* Ti3TaIn2C2 (space group P3m1): LDA D(E) averaged from about 0.2 eV below to about 0.2 eV above E_F 0.369 states/eV per atom
* S2 Se1 Te2 Zn5 (space group C2/m, monoclinic): HSE06 D(E) averaged from about 0.2 eV below to about 0.2 eV above E_F 0.078 states/eV per atom
* La2AuSi3 (space group P-6m2): HSE06 D(E) averaged from about 0.2 eV below to about 0.2 eV above E_F 0.441 states/eV per atom
* Au1 Sn1 Zr6 (space group Pm-3, cubic): SG4 D(E) averaged from about 0.2 eV below to about 0.2 eV above E_F 0.552 states/eV per atom
* Pd1 Pt3 (space group I4/mmm, tetragonal): LDA D(E) averaged from about 0.2 eV below to about 0.2 eV above E_F 1.848 states/eV per atom, mean carrier speed at the Fermi energy 3.127 10⁵ m/s
* Hf1 S2 Se4 Ti2 (space group P3m1, trigonal): rVV10 D(E) averaged from about 0.2 eV below to about 0.2 eV above E_F 0.234 states/eV per atom, Hill shear modulus 23.53 GPa, Hill-averaged Young's modulus 58.50 GPa, stiffness matrix element C11 115.0 GPa, stiffness matrix element C12 27.16 GPa, stiffness matrix element C13 14.17 GPa
* Zr4GaN3 (space group Pm-3m): HSE06 D(E) averaged from about 0.2 eV below to about 0.2 eV above E_F 0.280 states/eV per atom, Hill shear modulus 122.0 GPa, Hill-averaged Young's modulus 303.9 GPa, stiffness matrix element C11 415.7 GPa, stiffness matrix element C12 91.08 GPa, stiffness matrix element C44 100.7 GPa
* Co1 Cu2 In2 (space group P3m1, trigonal), external pressure of 16 GPa: LDA D(E) averaged from about 0.2 eV below to about 0.2 eV above E_F 0.654 states/eV per atom, maximum site-projected spin moment 0.000 μ_B
* orthorhombic RuB2, (100)-plane biaxial strain: -0.5%: vdW-DF-cx D(E) averaged from about 0.2 eV below to about 0.2 eV above E_F 0.222 states/eV per atom, E_strain 1.004 meV per atom, mean in-plane stress (negative in compression) -3.327 GPa
* Ag1 Ga1 (space group R-3m, rhombohedral): PBEsol+SOC D(E) averaged from about 0.2 eV below to about 0.2 eV above E_F 0.342 states/eV per atom, mean carrier speed at the Fermi energy 10.77 10⁵ m/s
* Al1 As1 B3 P3 (space group Amm2, orthorhombic): LDA D(E) averaged from about 0.2 eV below to about 0.2 eV above E_F 0.059 states/eV per atom
* Zr3FeRh2 (space group P4/mmm): optB88-vdW D(E) averaged from about 0.2 eV below to about 0.2 eV above E_F 0.896 states/eV per atom, spin polarization P close to the Fermi level 9.83 %, maximum site-projected spin moment 0.963 μ_B
* Ag1 Ba1 Ga1 Mg2 (space group I4mm, tetragonal): PBEsol (remark: doubtful: it relaxed to a cell whose proportions differ from the given one's by over 8%) D(E) averaged from about 0.2 eV below to about 0.2 eV above E_F 0.851 states/eV per atom, orientationally averaged unscreened plasma frequency 4.571 eV, unscreened plasma energy in the basal plane 4.589 eV, bare c-axis plasma frequency ω_p,c 4.537 eV, ⟨ρλ⟩ (orientational average) 12.19 10⁻¹⁶ Ω m², bulk resistivity × MFP, basal plane 10.72 10⁻¹⁶ Ω m²
* Ag1 N1 Ni3 (space group Pm-3m, cubic), (001)-plane biaxial strain: +3%: r²SCAN+rVV10 D(E) averaged from about 0.2 eV below to about 0.2 eV above E_F 0.712 states/eV per atom, spin polarization P close to the Fermi level -54.27 %, maximum site-projected spin moment 0.450 μ_B
* Hf1 Sc1 Sn1 (space group P4/nmm, tetragonal): HSEsol+SOC D(E) averaged from about 0.2 eV below to about 0.2 eV above E_F 0.405 states/eV per atom
* Au7Co (space group Fm-3m): HSE06 (remark: not the ground state) D(E) averaged from about 0.2 eV below to about 0.2 eV above E_F 0.270 states/eV per atom, spin polarization P close to the Fermi level 0.03 %, maximum site-projected spin moment 2.112 μ_B